Computed values

Crystal; Space group; Case; Functional; Length of the most stretched Fe–N bond at 0% tensile strain [angstrom]; Length of the most stretched Fe–N bond at 1% tensile strain [angstrom]; Length of the most stretched Fe–N bond at 2.5% tensile strain [angstrom]; Length of the most stretched Fe–N bond at 5% tensile strain [angstrom]; Length of the most stretched Fe–N bond at 7.5% tensile strain [angstrom]; Length of the most stretched Fe–N bond at 10% tensile strain [angstrom]
TiN; Fm-3m; ordered alloy with Fe on 1 of 8 Ti sites, neutral Ti7FeN8 cell of symmetry Fm-3m, in tension along [100], other stresses relaxed; DFT (r2SCAN); 2.149; 2.176; 2.218; 2.288; 2.359; 2.430